Calculated properties

Q: What does GGA-PBEsol give for In-doped polar orthorhombic HfO2 (Pca2₁) with In on 12.5% of cation sites and charge-compensating vacancies on 3.12% of O sites (fully relaxed, single Hf28In4O62 SQS) (remark: not checked against measurements)?
A: The Hill bulk modulus, BH is 202 GPa and the arithmetic mean of the Voigt and Reuss shear moduli is 95 GPa.

Q: What does r2SCAN+rVV10 give for In-substituted m-phase HfO2 (P21/c) with an In cation fraction of 6.25% and a compensating O-vacancy fraction of 1.56% (fully relaxed, single Hf30In2O63 SQS) (remark: not checked against measurements)?
A: The Hill bulk modulus, BH is 193 GPa and the arithmetic mean of the Voigt and Reuss shear moduli is 99 GPa.

Q: What does HSE give for Ba-doped polar orthorhombic Hf0.5Zr0.5O2 (Pca2₁) with Ba on 3.12% of cation sites and charge-compensating vacancies on 1.56% of O sites (fully relaxed, single Zr16Hf15BaO63 SQS) (remark: not checked against measurements)?
A: The Hill bulk modulus, BH is 198 GPa and the arithmetic mean of the Voigt and Reuss shear moduli is 105 GPa.

Task: estimate the r2SCAN+rVV10 result for t-ZrO2:Er (P42/nmc) with 12.5% Er on the cation sublattice and 3.12% charge-compensating V_O on the O sublattice (fully relaxed, single Zr28Er4O62 SQS) (remark: not checked against measurements).
Answer: Hill bulk modulus, BH 193 GPa and arithmetic mean of the Voigt and Reuss shear moduli 72 GPa

Q: What does HSE give for orthorhombic (oIII, Pca2_1) HfO2 with 3.12% of its oxygen sites left vacant without charge compensation (fully relaxed Hf32O62 supercell) (remark: not checked against measurements)?
A: The Hill bulk modulus, BH is 214 GPa and the arithmetic mean of the Voigt and Reuss shear moduli is 117 GPa.

Task: estimate the GGA-PBEsol result for La-doped polar orthorhombic Hf0.75Zr0.25O2 (Pca2₁) with La on 6.25% of cation sites and charge-compensating vacancies on 1.56% of O sites (fully relaxed, single Hf23Zr7La2O63 SQS) (remark: not checked against measurements).
Answer: Hill bulk modulus, BH 201 GPa and arithmetic mean of the Voigt and Reuss shear moduli 99 GPa

Task: estimate the GGA-PBEsol result for Cd-doped polar orthorhombic ZrO2 (Pca2₁) with Cd on 9.38% of cation sites and charge-compensating vacancies on 4.69% of O sites (fully relaxed, single Zr29Cd3O61 SQS) (remark: not checked against measurements; the polar phase is strongly distorted).
Answer: Hill bulk modulus, BH 187 GPa and arithmetic mean of the Voigt and Reuss shear moduli 71 GPa

Task: estimate the r2SCAN+rVV10 result for monoclinic ZrO2 (P21/c) alloyed with Y and Mo at 12.5% and 6.25% of the metal sites, respectively (fully relaxed, single Zr26Y4Mo2O64 SQS) (remark: not checked against measurements).
Answer: Hill bulk modulus, BH 147 GPa and arithmetic mean of the Voigt and Reuss shear moduli 85 GPa

Task: estimate the DFT-LDA result for La-doped polar orthorhombic Hf0.5Zr0.5O2 (Pca2₁) with La on 18.8% of cation sites and charge-compensating vacancies on 4.69% of O sites (fully relaxed, single Hf13Zr13La6O61 SQS) (remark: not checked against measurements).
Answer: Hill bulk modulus, BH 199 GPa and arithmetic mean of the Voigt and Reuss shear moduli 83 GPa

Task: estimate the DFT-LDA result for Sm-doped polar orthorhombic Hf0.5Zr0.5O2 (Pca2₁) with Sm on 6.25% of cation sites and charge-compensating vacancies on 1.56% of O sites (fully relaxed, single Hf15Zr15Sm2O63 SQS) (remark: not checked against measurements).
Answer: Hill bulk modulus, BH 220 GPa and arithmetic mean of the Voigt and Reuss shear moduli 104 GPa

Q: What does r2SCAN+rVV10 give for polar Pca2₁ HfO2 with cation-site fractions of 6.25% In and 6.25% Nb (fully relaxed, single Hf28In2Nb2O64 SQS) (remark: not checked against measurements)?
A: The Hill bulk modulus, BH is 219 GPa and the arithmetic mean of the Voigt and Reuss shear moduli is 116 GPa.

Task: estimate the r²SCAN result for C-doped polar orthorhombic Hf0.5Zr0.5O2 (Pca2₁) with C on 3.12% of cation sites (fully relaxed, single Zr16Hf15CO64 SQS) (remark: not checked against measurements).
Answer: Hill bulk modulus, BH 204 GPa and arithmetic mean of the Voigt and Reuss shear moduli 104 GPa

Task: estimate the r2SCAN+rVV10 result for polar orthorhombic (Pca21) ZrO2 with Sb on 12.5% of the cation sites and compensating vacancies on 3.12% of the O sites (stress-free, one quasi-random Zr28Sb4O62 cell) (remark: not checked against measurements; uncertain, as one strain is very soft).
Answer: Hill bulk modulus, BH 164 GPa and arithmetic mean of the Voigt and Reuss shear moduli 79 GPa

Task: estimate the r2SCAN+rVV10 result for P21/c ZrO2 co-doped with 6.25% Sc on the cation sublattice and 3.12% F on the anion sublattice (fully relaxed, single Zr30Sc2O62F2 SQS) (remark: not checked against measurements).
Answer: Hill bulk modulus, BH 177 GPa and arithmetic mean of the Voigt and Reuss shear moduli 90 GPa

Q: What does HSE give for polar orthorhombic (Pca21) ZrO2 with In on 6.25% of the cation sites and compensating vacancies on 1.56% of the O sites (stress-free, one quasi-random Zr30In2O63 cell) (remark: not checked against measurements)?
A: The Hill bulk modulus, BH is 205 GPa and the arithmetic mean of the Voigt and Reuss shear moduli is 100 GPa.

Task: estimate the r2SCAN+rVV10 result for t-HfO2:Sb (P42/nmc) with 18.8% Sb on the cation sublattice and 4.69% charge-compensating V_O on the O sublattice (fully relaxed, single Hf26Sb6O61 SQS) (remark: not checked against measurements; the tetragonal cell is distorted, and is tetragonal only on average).
Answer: Hill bulk modulus, BH 176 GPa and arithmetic mean of the Voigt and Reuss shear moduli 73 GPa